Crystal	Symmetry	Theory	r2SCAN phonon thermal conductivity in the a direction at room temperature from Boltzmann transport theory [W/m·K]	Lattice contribution to the thermal conductivity along b at room temperature (Boltzmann transport, r2SCAN meta-GGA) [W/m·K]	Phonon thermal conductivity along the c axis at room temperature from r2SCAN Boltzmann transport calculations [W/m·K]	Phonon MFP at 50% of cumulative κ<sub>L</sub> at room temperature from the Boltzmann transport equation with r2SCAN [nm]	Mean κ<sub>lat</sub> at room temperature with no phonon–isotope scattering (r2SCAN phonon BTE) [W/m·K]	Four-phonon scattering fraction for heat-carrying modes at room temperature from the Boltzmann transport equation with r2SCAN [%]
cubic AcSb	Fm-3m	r²SCAN	11.63	11.63	11.63	55.7	11.66	15.0